Calculated properties

BeZnTe$_{2}$ (P$\bar{4}$m2), +1.5% strain along [001], no Poisson relaxation by PBEsol (remark: without LO-TO splitting) => highest optical phonon frequency at Γ 471 cm-1